DFT results

compound  system  theory  remark  result
Pbcn Hf0.5Zr0.5O2 (110) slab in vacuum (4 cation layers)  hkl relative to a 5.0 Å × 5.7 Å × 5.2 Å cell, alternating Hf and Zr cation planes, each surface covered with 3 H2O per 39 Å² cell  r2SCAN+rVV10  not checked against measurements; it may have no barrier to the lower form; some molecules are loosely bound and turn easily; sensitive to the arrangement of H; only metastable  change from the bulk in the spacing between cation layers 1 and 2 (counted from the face with the higher vacuum level) -0.2 %; change from the bulk in the spacing between cation layers 2 and 3 (counted from the face with the higher vacuum level) 0.2 %; change from the bulk in the spacing between cation layers 3 and 4 (counted from the face with the higher vacuum level) -0.2 %
a free-standing (010) film of 2 cation layers cut from polar orthorhombic (Pca21) ZrO2  polar axis c, bare  r2SCAN+rVV10  this method missed its lab check; it may have no barrier to the lower form; only metastable  change from the bulk in the spacing between cation layers 1 and 2 (counted from the surface, mean of both faces) -8.4 %